Simulation summary

Formula; Case; Functional; Maximum dynamically screened moment of a d shell in the paramagnetic state [Bohr magnetons]; Maximum short-time (τ = 0) d-shell moment [Bohr magnetons]
layered perovskite Sr2VO4; gadolinium dopant on a vanadium site, substitution level 1/5; PBEsol+DMFT; 0.589; 1.516